## silicon (001) (clean, 2x1 reconstruction), band of the Si-C stretch of CH3 bonded to Si (mixed with the wag of SiH2 bonded to C and Ge; one mode per cell) at the reacting site after the step SiH3CH3(g) → SiH2CH3* + H* (at the two atoms of one dimer (bare Si and bare Ge)), supercell cross-section 2.4 nm²
rev-vdW-DF2 results
remark: not checked against measurements; the product may have lower forms
IR intensity per cell with the field normal to the surface: 15 km/mol

## (101) surface of α-cristobalite SiO2 with 4.9 Q³ silanols/nm², band of the umbrella of CH3 bonded to N (4 modes per cell) at the reacting site after the step O-H* + HfCp(NMe2)3 → O-Hf(C5H5)(NMe2)2* + HNMe2, supercell cross-section 1.6 nm²
rev-vdW-DF2 results
remark: not checked against measurements; the product may have lower forms
IR intensity per cell with the field normal to the surface: 0.4 km/mol